With r2SCAN meta-GGA, we obtain for strontium aluminum vanadium oxide (Sr2AlVO6) in No. 225 a shear modulus of 125 GPa, a Young's modulus of 307 GPa, a Poisson ratio of 0.23, a density of 5.30 g/cm³, a hydrostatic bulk modulus of 191 GPa and a universal anisotropy index of 0.26.

Calculations on NbMn2Pt9 intermetallic in No. 123 with r2SCAN meta-GGA yield a shear modulus of 96.8 GPa, a Young's modulus of 256 GPa, a Poisson ratio of 0.32, a density of 17.8 g/cm³, a hydrostatic bulk modulus of 239 GPa and a universal anisotropy index of 0.34.

With r2SCAN meta-GGA, we obtain for tantalum platinum silicide (TaPtSi) in No. 62 a shear modulus of 82.4 GPa, a Young's modulus of 222 GPa, a Poisson ratio of 0.35, a density of 14.8 g/cm³, a hydrostatic bulk modulus of 240 GPa and a universal anisotropy index of 0.14.

Calculations on WNi2 intermetallic in No. 71 with r2SCAN meta-GGA yield a shear modulus of 113 GPa, a Young's modulus of 297 GPa, a Poisson ratio of 0.32, a density of 13.8 g/cm³, a hydrostatic bulk modulus of 277 GPa and a universal anisotropy index of 1.4.

With r2SCAN meta-GGA, we obtain for HfTi3Pd2 intermetallic in No. 99 a shear modulus of 58.1 GPa, a Young's modulus of 154 GPa, a Poisson ratio of 0.33, a density of 8.83 g/cm³, a hydrostatic bulk modulus of 149 GPa and a universal anisotropy index of 1.4.

With r2SCAN meta-GGA, we obtain for VFeRuAl intermetallic in No. 216 a shear modulus of 144 GPa, a Young's modulus of 362 GPa, a Poisson ratio of 0.25, a density of 7.89 g/cm³, a hydrostatic bulk modulus of 245 GPa and a universal anisotropy index of 0.01.

With r2SCAN meta-GGA, we obtain for Sm2Si2O7 in P21/c a shear modulus of 55.0 GPa, a Young's modulus of 142 GPa, a Poisson ratio of 0.29, a density of 5.89 g/cm³, a hydrostatic bulk modulus of 111 GPa and a universal anisotropy index of 1.5. Measurements on Sm2Si2O7 (P21/c) find a density of 5.23 g/cm³ (type G (pseudo-orthorhombic, P21/n), powder, X-ray density).

With r²SCAN+U, we obtain for FeZrSbO6 in P312 a shear modulus of 104 GPa, a Young's modulus of 266 GPa, a Poisson ratio of 0.28, a density of 5.82 g/cm³, a hydrostatic bulk modulus of 204 GPa and a universal anisotropy index of 0.42.

Calculations on Bi2FeCrO6 in R3 with r²SCAN+U yield a shear modulus of 58.0 GPa, a Young's modulus of 151 GPa, a Poisson ratio of 0.30, a density of 8.42 g/cm³, a hydrostatic bulk modulus of 120 GPa and a universal anisotropy index of 0.64.

Calculations on strontium calcium tin nitride (Sr2CaSnN) in No. 123 with r²SCAN+rVV10 yield a shear modulus of 35.2 GPa, a Young's modulus of 85.8 GPa, a Poisson ratio of 0.22, a density of 4.35 g/cm³, a hydrostatic bulk modulus of 50.4 GPa and a universal anisotropy index of 0.20.

With r2SCAN meta-GGA, we obtain for CaCuScTe2Se in No. 63 a shear modulus of 28.8 GPa, a Young's modulus of 72.9 GPa, a Poisson ratio of 0.27, a density of 5.42 g/cm³, a hydrostatic bulk modulus of 52.3 GPa and a universal anisotropy index of 0.30.

Calculations on U2Ir2In intermetallic in No. 127 with r2SCAN meta-GGA yield a shear modulus of 42.4 GPa, a Young's modulus of 115 GPa, a Poisson ratio of 0.36, a density of 15.3 g/cm³, a hydrostatic bulk modulus of 136 GPa and a universal anisotropy index of 0.20.

Calculations on EuAg5 intermetallic in No. 191 with r2SCAN meta-GGA yield a shear modulus of 25.2 GPa, a Young's modulus of 67.8 GPa, a Poisson ratio of 0.35, a density of 9.02 g/cm³, a hydrostatic bulk modulus of 73.1 GPa and a universal anisotropy index of 0.12.

With r2SCAN meta-GGA, we obtain for Ba2Zn3GaGe4 in P-4m2 a shear modulus of 37.5 GPa, a Young's modulus of 92.9 GPa, a Poisson ratio of 0.24, a density of 6.31 g/cm³, a hydrostatic bulk modulus of 59.7 GPa and a universal anisotropy index of 0.64.

Calculations on Mg3Pd4Sb in R-3m with r2SCAN meta-GGA yield a shear modulus of 39.5 GPa, a Young's modulus of 106 GPa, a Poisson ratio of 0.34, a density of 7.87 g/cm³, a hydrostatic bulk modulus of 112 GPa and a universal anisotropy index of 1.8.

With r2SCAN meta-GGA, we obtain for Sr2Au2In3 in C2/m a shear modulus of 19.5 GPa, a Young's modulus of 51.8 GPa, a Poisson ratio of 0.33, a density of 8.21 g/cm³, a hydrostatic bulk modulus of 49.0 GPa and a universal anisotropy index of 0.74.

With r2SCAN meta-GGA, we obtain for Ba2(O2)F6 in No. 2 a shear modulus of 12.2 GPa, a Young's modulus of 33.2 GPa, a Poisson ratio of 0.36, a density of 4.05 g/cm³, a hydrostatic bulk modulus of 34.0 GPa and a universal anisotropy index of 2.1.

Calculations on Sr3Ag2Sn3 in Cmcm with r2SCAN meta-GGA yield a shear modulus of 26.4 GPa, a Young's modulus of 65.8 GPa, a Poisson ratio of 0.25, a density of 5.93 g/cm³, a hydrostatic bulk modulus of 42.9 GPa and a universal anisotropy index of 0.09.

With r²SCAN+rVV10, we obtain for Sr2CaSe3 in Immm a shear modulus of 32.4 GPa, a Young's modulus of 79.6 GPa, a Poisson ratio of 0.23, a density of 4.33 g/cm³, a hydrostatic bulk modulus of 48.7 GPa and a universal anisotropy index of 0.57.

Calculations on MgZrIrIn intermetallic in No. 216 with r2SCAN meta-GGA yield a shear modulus of 54.5 GPa, a Young's modulus of 145 GPa, a Poisson ratio of 0.33, a density of 9.78 g/cm³, a hydrostatic bulk modulus of 140 GPa and a universal anisotropy index of 2.9.

With r2SCAN meta-GGA, we obtain for V10Ge3Si3 in No. 42 a shear modulus of 123 GPa, a Young's modulus of 292 GPa, a Poisson ratio of 0.19, a density of 6.31 g/cm³, a hydrostatic bulk modulus of 156 GPa and a universal anisotropy index of 0.13.

Calculations on strontium hafnium oxide (SrHfO3) in No. 127 with r2SCAN meta-GGA yield a shear modulus of 106 GPa, a Young's modulus of 262 GPa, a Poisson ratio of 0.24, a density of 7.61 g/cm³, a hydrostatic bulk modulus of 163 GPa and a universal anisotropy index of 0.14. As measured, SrHfO3 (orthorhombic perovskite, Pnma) has a shear modulus of 87.9 GPa (ceramic, 298 K, 91% dense, ultrasonic pulse-echo) and a density of 7.6 g/cm³. As measured, SrHfO3 (perovskite, Pnma) has a Young's modulus of 194 GPa.

Calculations on KTeF5 in No. 57 with r2SCAN meta-GGA yield a shear modulus of 9.1 GPa, a Young's modulus of 22.8 GPa, a Poisson ratio of 0.25, a density of 3.58 g/cm³, a hydrostatic bulk modulus of 15.1 GPa and a universal anisotropy index of 0.95. In the lab, it shows a density of 3.55 g/cm³ (pycnometry in perfluorotetralin).

With r²SCAN+rVV10, we obtain for C6H6IN in P32 a shear modulus of 5.0 GPa, a Young's modulus of 13.0 GPa, a Poisson ratio of 0.31, a density of 2.28 g/cm³, a hydrostatic bulk modulus of 11.0 GPa and a universal anisotropy index of 1.6.